{"compound": "C3 Mo2 Zr2", "space_group": "P-1", "method": "optPBE-vdW", "near-Fermi-level density of states (DOS, window half-width ≈ 0.4 eV) [states/eV per atom]": 0.462}
{"compound": "C1 Mo4 N4 Ta1", "space_group": "P3m1", "method": "r2SCAN", "near-Fermi-level density of states (DOS, window half-width ≈ 0.4 eV) [states/eV per atom]": 0.381}
{"compound": "Au1 Cu1 Pd6 Sn4", "space_group": "P-3m1", "method": "PBEsol", "near-Fermi-level density of states (DOS, window half-width ≈ 0.4 eV) [states/eV per atom]": 0.356}
{"compound": "Au2 Nb3", "space_group": "I4/mmm", "method": "r2SCAN+SOC", "near-Fermi-level density of states (DOS, window half-width ≈ 0.4 eV) [states/eV per atom]": 0.631}
{"compound": "molybdenum mononitride (MoN)", "space_group": "P6_3/mmc", "method": "optB88-vdW", "near-Fermi-level density of states (DOS, window half-width ≈ 0.4 eV) [states/eV per atom]": 0.419}
{"compound": "Co2 In1 Sc1", "space_group": "P4/mmm", "system": "neutral vacant Co site, 32-atom simulation cell", "method": "r2SCAN", "near-Fermi-level density of states (DOS, window half-width ≈ 0.4 eV) [states/eV per atom]": 0.516}
{"compound": "Cu1 Mg3 Sc4", "space_group": "P4/mmm", "system": "Cd atom occupying a Mg lattice site (13-fold site), substitution level 1/12", "method": "TM", "near-Fermi-level density of states (DOS, window half-width ≈ 0.4 eV) [states/eV per atom]": 1.003}
{"compound": "C2 Ta1 V1", "space_group": "P3", "method": "PBEsol", "near-Fermi-level density of states (DOS, window half-width ≈ 0.4 eV) [states/eV per atom]": 0.501}